Simulation summary

m-HfO$_2$, point defect Ru$_\text{Hf}$, total magnetization (μB): 0 for q = -2, 1 for q = -3 by HISS (remark: a lower electronic state was found; one charge is never the lowest (negative U); the carrier changes its orbital on the way; one vibration describes it poorly; from an extrapolated curve; such barriers missed their lab check, and real ones can be far lower) => electron capture barrier from Marcus theory (initial charge state -2) 0.42 eV
wurtzite GaN [P6$_3$mc], point defect As$_\text{N}$, total magnetization (μB): 1 for q = +1, 0 for q = 0 by HISS (remark: such barriers missed their lab check, and real ones can be far lower) => Marcus hole-capture barrier, q = 0 0.00 eV